With r²SCAN, we obtain for YRuIn5 (P4/mmm) an unscreened Drude plasma energy of 4.43 eV, a lowest bare plasma energy over all polarisations of 4.22 eV, an energy of the lowest plasmon mode of 12.55 eV, a solar absorptivity of the opaque material of 42 %, a visible light transmittance of a 10 nm film of 20 % and a spectral extent of optical hyperbolicity of 0.00 eV.
Calculations on Cr2ScTe4 (C2/m, no. 12) with r²SCAN+rVV10 yield a formation enthalpy of -0.77 eV/atom.
With r²SCAN, we obtain for Sn7Fe3 (Im-3m, no. 229) a principal EFG component Vzz at the Fe site of -1.62 ×10²¹ V/m² and an EFG asymmetry parameter η at the Fe site of 0.00.
With r²SCAN, we obtain for IrCaSi (P4/nmm, no. 129) a reflectance (λ = 450 nm) of 37 %, a reflectance (λ = 550 nm) of 51 %, a reflectance (λ = 633 nm) of 51 % and a reflectance (λ = 650 nm) of 51 %.
Calculations on Au3Ca2Sb (Pmm2, no. 25) with r²SCAN yield a principal EFG component Vzz at the Sb site of -15.1 ×10²¹ V/m², an EFG asymmetry parameter η at the Sb site of 0.96, a modulus of the antimony nuclear quadrupole coupling e²Qq/h of 198 MHz and a highest ν_NQR(Sb) of 52.7 MHz.
With r²SCAN, we obtain for AuCuZrMg (F-43m, no. 216) a K0 of 119 GPa.
With r²SCAN, we obtain for Ni4SrGeP2 (P4/mmm, no. 123) (remark: metallic, and in good metals electrons carry most of the heat) a ratio of bulk modulus to shear modulus of 3.42, a longitudinal acoustic velocity of 4.88 km/s, a transverse wave speed cT of 2.24 km/s, a mean acoustic wave velocity of 2.52 km/s, a TD of 301 K and a κ_min of 0.84 W/(m K).
Calculations on Sc4GeSiN (Cmcm, no. 63) with r²SCAN yield a n(Sc 3d) per atom summed over filled states of 1.7, a barycentre of the filled part of the Sc 3d band referenced to the Fermi energy of -2.68 eV, a n(Ge 4s) per atom summed over filled states of 1.5, a barycentre of the filled part of the Ge 4s band referenced to the Fermi energy of -8.84 eV, a n(Ge 4p) per atom summed over filled states of 3.5 and a barycentre of the filled part of the Ge 4p band referenced to the Fermi energy of -2.48 eV.
With r²SCAN, we obtain for Zn2Ca3Si2 (C2/m, no. 12) a V/N of 22.9 Å3/atom.
With r²SCAN+rVV10, we obtain for Pt2RbSe3 (R-3m, no. 166) a mean Bader charge on rubidium atoms of 0.81 e, a mean Bader charge on platinum atoms of 0.00 e and a mean Bader charge on selenium atoms of -0.27 e.
With r²SCAN, we obtain for InAgPtPd (Pmmm, no. 47) an elastic shear modulus of 56.0 GPa, a tensile modulus of 150 GPa, a ν of 0.34, a ρ_calc of 13.1 g cm⁻³, a bulk modulus B of 154 GPa and a universal anisotropy index (5G_V/GR + KV/KR − 6) of 0.49.
Calculations on CaNaCl3 (R-3, no. 148) with HSE06 yield a theoretical minimum direct band gap of 6.98 eV and a theoretical Eg^SOC of 6.96 eV.